Simulation summary

* SnIn2ZnP4 (I-42m), Li_Zn defect: the study of a defect (r2SCAN, against HSE06's band edges) ΔE_f of the defect at midgap under optimal growth conditions for its formation 0.50 eV
* PdNbSi (Pnma), (210) surface plane: RPBE C adsorption energy (RPBE) 1.99 eV
* Tl3GeTe3 (P-1), (11-1) surface plane: r2SCAN+rVV10 surface energy σ 0.33 J m-2
* AlCo2Fe2 (I4/mmm), (103) surface plane: DFT-r2SCAN surface energy σ 2.59 J m-2